Computed values

1. the aqueous cleavage of the Si-Br bond of Si(SiH3)3-Br (a cluster model of silicon after a halogen's etch) by water, 2 further explicit waters, in pure water, associative path: B3LYP-D4/C-PCM (remark: this method missed its lab check; rough, as its top isn't a saddle) Gibbs free energy rise ΔG (25 °C, between the two barrier-defining points of ωB97M-V) 33.7 kJ/mol
2. aqueous cleavage of the Si-O bond of Si(OH)3-OCH3 (a cluster model of deposited SiO2) by water (helped by H3PO4), 3 extra explicit H2O, [etchant] = 1 M, associative pathway: B3LYP-D4/C-PCM (remark: this method missed its lab check) Gibbs free energy rise ΔG (25 °C, between the two barrier-defining points of ωB97M-V) 64.6 kJ/mol
3. the aqueous cleavage of the Si-Ge bond of SiH(GeH3)(OH)-GeH3 (a cluster model of SiGe) by OH⁻ with N(CH3)4⁺, 3 further explicit waters, etchant at 1 mol/L, its parts already together, associative path: B3LYP-D4/C-PCM (remark: this method missed its lab check; ωB97M-V's barriers for Ge and SiGe are far above those from measured etch rates) Gibbs free energy rise ΔG (25 °C, between the two barrier-defining points of ωB97M-V) 67.2 kJ/mol
4. the aqueous oxidation of the Si-Ge bond of Si(GeH3)(OH)2-GeH3 (a cluster model of SiGe) by H2O2, 4 further explicit waters, etchant at 1 mol/L, multistep oxidation: B3LYP-D4/C-PCM (remark: this method missed its lab check; ωB97M-V's barriers for Ge and SiGe are far above those from measured etch rates) Gibbs free energy rise ΔG (25 °C, between the two barrier-defining points of ωB97M-V) 68.0 kJ/mol
5. splitting of the Si–Si linkage of SiF3-SiF3 (a cluster representing silicon) by HF dissolved in water, 3 extra explicit H2O, [etchant] = 1 M, associative pathway: B3LYP-D4/C-PCM (remark: this method missed its lab check; rough, as its top isn't a saddle) Gibbs free energy rise ΔG (25 °C, between the two barrier-defining points of ωB97M-V) 73.5 kJ/mol
6. aqueous oxidation of the Si-H bond of Si-H at a corner of a ten-atom cage cut from silicon and capped with H, as on a (111) face (a cluster model of silicon) by H2O2 with HCl, 3 extra waters included explicitly, relative to the preassociated etchant at 1 M, single-step oxidation path: B3LYP-D4/C-PCM (remark: this method missed its lab check; B3LYP-D4 and ωB97M-V disagree, so the saddle may be misplaced) Gibbs free energy rise ΔG (25 °C, between the two barrier-defining points of ωB97M-V) 108.3 kJ/mol
7. the aqueous cleavage of the Ge-Ge bond of Ge(GeH3)(OH)2-GeH3 (a cluster model of germanium) by HF, 6 further explicit waters, etchant at 1 mol/L, associative path: B3LYP-D4/C-PCM (remark: this method missed its lab check; ωB97M-V's barriers for Ge and SiGe are far above those from measured etch rates) Gibbs free energy rise ΔG (25 °C, between the two barrier-defining points of ωB97M-V) 135.8 kJ/mol
8. aqueous cleavage of the Si-O bond of Si(OH)2-O in the ring Si(OH)2O(SiH2O) (a cluster model of strained SiO2) by two HF, 3 more waters included explicitly, 1 mol dm⁻³ etchant with its components already associated, proceeds associatively: B3LYP-D4/C-PCM (remark: this method missed its lab check) Gibbs free energy rise ΔG (25 °C, between the two barrier-defining points of ωB97M-V) 33.2 kJ/mol
9. aqueous cleavage of the In-O bond of In(OH)2(H2O)-OSn(OH)3 (a cluster model of an oxide of In, Ga, Zn or Sn, such as IGZO or ITO) by water, model with 3 extra explicit waters, bond hydrolysis in pure water: B3LYP-D4/C-PCM (remark: this method missed its lab check; the metal has fewer neighbors than in many solids, so may react far more easily than its film; the metal may hold too few waters; ωB97M-V's barriers on metals are below measured ones; forms with a further bridge, which can be much lower, were left out) Gibbs free energy rise ΔG (25 °C, between the two barrier-defining points of ωB97M-V) 44.1 kJ/mol
10. Mo–O bond cleavage in MoO2(OH)-OMoO2OH (a cluster model of MoO3) by HF2⁻ in aqueous solution, explicit solvation by 2 further H2O, 1 mol dm⁻³ etchant, mechanism in which the metal first coordinates the new ligand: B3LYP-D4/C-PCM (remark: this method missed its lab check; the metal has fewer neighbors than in many solids, so may react far more easily than its film; the metal may hold too few waters; ωB97M-V's barriers on metals are below measured ones; forms with a further bridge, which can be much lower, were left out) Gibbs free energy rise ΔG (25 °C, between the two barrier-defining points of ωB97M-V) 21.1 kJ/mol
11. aqueous cleavage of the Ge-O bond of Ge(GeH3)2(OH)-OGeH3 (a cluster model of germanium's native oxide) by acid hydrolysis with H3O⁺, 3 extra explicit H2O, [etchant] = 1 M, associative pathway: B3LYP-D4/C-PCM (remark: this method missed its lab check) Gibbs free energy rise ΔG (25 °C, between the two barrier-defining points of ωB97M-V) 27.4 kJ/mol
12. the aqueous cleavage of the Si-H bond of SiH(CH3)2-H (a cluster model of hydrogen-rich SiC or SiCO) by F⁻, 3 further explicit waters, etchant at 1 mol/L, associative path: B3LYP-D4/C-PCM (remark: this method missed its lab check) Gibbs free energy rise ΔG (25 °C, between the two barrier-defining points of ωB97M-V) 113.3 kJ/mol